crystal	system	theory	d_avg(Os–O) [Å]	d_avg(Os–C) [Å]	shortest intermolecular oxygen–hydrogen contact distance [Å]	shortest intermolecular H···H distance [Å]	shortest intermolecular carbon–hydrogen contact distance [Å]
solid Os(C5Me5)(C6H9O) (C6H9O has SMILES C=C(C)C=C(C)[O-])	molecular crystal, space group P212121, 4 formula units per primitive cell, hypothetical packing copied from the Ru analogue	rev-vdW-DF2	2.182	2.195	2.39	2.16	2.80